Simulation summary

crystal, space group, system, method, remark, result
orthorhombic SrCd2AgZn, "Fmm2, No. 42", -, DFT (PBEsol), -, density of states within about 0.4 eV of the Fermi level 0.515 states/eV per atom; highest zone-centre vibration of the computed cell 189.6 cm⁻¹
cubic CdLa3O, "Pm-3m, No. 221", under uniaxial strain of +1% in the [110] direction, optB88-vdW, without LO-TO splitting, highest zone-center phonon 348 cm-1
PdPtF6, R-3, -1% uniaxial strain along [0001], HSE06 hybrid DFT, doubtful: it relaxed to a cell whose proportions differ from the given one's by over 8%, computed band gap 0.00 eV
cubic MnCo2Pb, "Fm-3m, No. 225", -, HSE06 hybrid DFT, doubtful; without LO-TO splitting, highest zone-center phonon 191 cm-1